Computed values

BEEF-vdW run on Zr2Sn3S4Se6 (No. 156) finished: theoretical direct band gap = 0.733 eV
PET-OMat-S (machine-learned potential) run on CaCu4In (No. 216), uniaxially strained by +0.75% along [001] finished: minimum optical phonon frequency ω_min at the Γ point (imaginary modes negative) = 97.69 1/cm
BEEF-vdW run on Al3VO4Cl4 (No. 42) finished: maximum local spin moment = 1.843 μ_B
r2SCAN run on Li2YO6I (No. 148), P = 8 GPa finished: low-frequency dielectric constant = 11.8
r2SCAN run on Ba2LaNbO6 (No. 148), biaxially strained by -1.6% in the (0001) plane finished: low-frequency dielectric constant = 80.7; vs measured: unstrained Ba2LaNbO6 (phase not stated): static permittivity 37.4 (ceramic, at 7.2 GHz)
SOGGA11 run on Ba2SrS3 (Immm) finished: atomic volume = 32.1 Å3/atom
PBEsol+D3(BJ) run on AuCuAl2Se4 (I-4) finished: theoretical electronic band gap = 0.67 eV
vdW-DF2 run on Nb2RuMo (No. 47) finished: atomic volume = 17.4 Å3/atom
PBEsol run on YScAg (No. 107) finished: density of electronic states g(E) within roughly 0.2 eV on either side of the Fermi level = 1.737 states/eV per atom, Fermi-surface average of vF = 1.884 10⁵ m/s, arithmetic mean of the Voigt and Reuss shear moduli = 25.43 GPa, Hill-averaged Young's modulus = 67.37 GPa, elastic tensor component C11 = 83.41 GPa, elastic tensor component C12 = 51.53 GPa
PBEsol run on Ni5Pb (Cmmm) finished: longitudinal acoustic velocity (polycrystalline average) = 4.814 km s⁻¹, shear sound speed (polycrystalline) = 2.301 km s⁻¹, Debye temperature from elastic wave velocities = 334.6 K
HSE06 run on silver(I) chloride (No. 186) finished: theoretical direct band gap = 2.775 eV; vs measured: AgCl (Fm-3m): smallest direct gap 5.15 eV (single crystal, direct transition at zone centre)
PBEsol run on CsInRuH6 (No. 149) finished: low-frequency dielectric constant = 13.1
r2SCAN run on ScAuF4 (P4/mmm) finished: electron effective mass m* = 0.63 m0
PBEsol run on ZrNb4VN6 (R3) finished: elastic tensor component C33 = 649.5 GPa, elastic tensor component C44 = 183.9 GPa, ν_VRH = 0.251, longitudinal acoustic velocity (polycrystalline average) = 8.515 km s⁻¹, shear sound speed (polycrystalline) = 4.909 km s⁻¹, Debye temperature from elastic wave velocities = 745.2 K
HISS run on La6SnSiC2 (Fm-3m) finished: atomic volume = 27.8 Å3/atom
MACE-MPA-0 (machine-learned potential) run on Nb2Ir3 (Immm) finished: bulk modulus = 246 GPa